{"formula": "PbCo2V2O8", "sg": "I41cd", "xc": "HSE06", "largest magnitude of the magnetisation integrated over one Co-centred atomic sphere [μB]": 2.60}